DFT results

| Crystal | Space group | System | Theory | Remark | Result |
|---|---|---|---|---|---|
| montroydite (HgO) | Pnma | +0.75% shear strain between [001] and [100] | PBEsol+D3(BJ) | - | direction-averaged hole mass mh (harmonic mean) 1.238 m_e |
| PrNi2Si3 | P6/mmm | - | PET-OMat-S (machine-learned potential) | - | bulk modulus B 124 GPa |
| ordered Zr0.4Ti0.6N | R-3m | at 3 GPa | PET-OMat-S (machine-learned potential) | - | cell volume per atom 10.5 Å³ per atom |
| LiBiTiSnO6 | R3 | - | HSEsol | - | calculated min. direct gap 3.551 eV |
| layered LiCoO2 | - | +3% biaxial strain in the (0001) plane | PBE | - | calculated bandgap energy 0.90 eV |
| K2FeCoSe4 | C2 | -1.2% biaxial strain in the (001) plane | MACE-MPA-0 (machine-learned potential) | - | cell volume per atom 26.4 Å³ per atom |
| Al8BGe5 | R-3m | - | PET-OMat-S (machine-learned potential) | - | cell volume per atom 20.8 Å³ per atom |
| Mn4HgPb | P-6m2 | -2.4% biaxial strain in the (10-10) plane | LDA | - | density of states within about 0.2 eV of the Fermi energy 1.018 states/eV per atom; spin polarization around the Fermi energy 23.66 %; highest spin moment of any atom 3.062 Bohr magnetons |
| ordered Sc0.5In0.5N | P4/mmm | +2% uniaxial strain along [001] | SevenNet-0 (machine-learned potential) | - | cell volume per atom 12.4 Å³ per atom |
| VW3Si8 | Immm | - | PBE | - | formation energy -0.37 eV/atom |
| Li2AuSn | F-43m | - | PBE+D3(BJ) | - | formation energy -0.60 eV/atom |
| Ni8GeSi7 | Pm | +3.6% uniaxial strain along [001] | r2SCAN | - | density of states within about 0.4 eV of the Fermi energy 0.298 states/eV per atom; tension-positive uniaxial stress 4.088 GPa |
| L12 Mg3In | - | - | PBEsol | - | density 3.533 g/cm3; average nearest-neighbor distance ⟨dNN⟩ 3.148 Å; cell parameter a 4.452 Å; average Mg-site bond length (12 nearest neighbors) 3.148 Å |
| Al3As2P | P3m1 | - | PET-MAD-S 1.6 (machine-learned potential) | - | Voigt–Reuss–Hill shear modulus 42.04 GPa; VRH-averaged elastic modulus E 105.4 GPa; C11 135.8 GPa; C12 43.41 GPa; C13 34.64 GPa; C33 145.5 GPa |
| Cs2Rb2Fe3O5 | P-1 | - | PBE+U | - | cell volume per atom 22.2 Å³ per atom |
| MnPbO4 | Cmmm | - | PBE | - | net magnetization 0.50 μB per atom |
| Sc2InGaS6 | R3 | - | PBEsol | doubtful | me* 1.06 m_e |
| Hf2ZrTiSe8 | P-3m1 | -1.2% biaxial strain in the (0001) plane | optB88-vdW | - | cell volume per atom 24.7 Å³ per atom |
| BaZrNi10 | P6/mmm | +2% biaxial strain in the (0001) plane, other dimensions held | CHGNet 0.3.0 (machine-learned potential) | - | E_strain 11.47 meV per atom; mean in-plane stress (negative in compression) 6.308 GPa |
| Co4HfZrSi4 | C2/m | -2.4% biaxial strain in the (001) plane | PBEsol | - | cell parameter a 10.02 Å; b-axis length 3.616 Å; lattice constant c 7.521 Å; density 8.034 g/cm3; average nearest-neighbor distance ⟨dNN⟩ 2.316 Å; distance from hafnium to the closest atom in its first coordination shell 2.821 Å |
| layered LiTiO2 | R-3m | - | AM05 | - | calculated bandgap energy 0.00 eV |
| Pb5SSe4 | I4/mmm | -2.25% biaxial strain in the (110) plane, other dimensions held | PBE | - | E_strain 13.52 meV per atom; mean in-plane stress (negative in compression) -3.456 GPa |
| Li2Mg3As2S | P4/mmm | - | PBE | - | cell volume per atom 18.1 Å³ per atom |
| TiSiO4 | Cmmm | -1.5% biaxial strain in the (010) plane | rigid-ion Morse (force field) | without LO-TO splitting | highest-frequency Γ mode without LO–TO splitting 981 cm-1 |